formula  symmetry  theory  result  measured
LiRuGa2  Fm-3m  r2SCAN meta-GGA  ρ 7.59 g/cm3; signed distance to the hull of all other phases (positive above) 51 meV atom⁻¹; atomization energy per atom 3.74 eV/atom; total density of states (TDOS) at EF 0.40 per eV per atom  -
lead bismuth oxybromide  I4mm  HSE06 with spin-orbit coupling  single-axis share of the spin texture at the conduction band minimum in HSE06 50 %; CB-edge spin splitting Δc from HSE06 91 meV; Eg (HSE06+SOC) 2.38 eV; HSE06 spin-splitting energy ΔE at the VBM 53 meV; overall uniaxial spin fraction at the conduction band minimum in HSE06 50 %; Eg^dir − Eg (HSE06+SOC) 0.29 eV  PbBiO2Br (anti-ThCr2Si2 type): band gap = 2.47 eV
Mg6CuHg4  Ibam  r2SCAN meta-GGA  magnetization M 0.00 Bohr magnetons per atom  -
TlPdPS4  I4/mcm  r2SCAN+rVV10  V/N 26.7 A^3/atom  -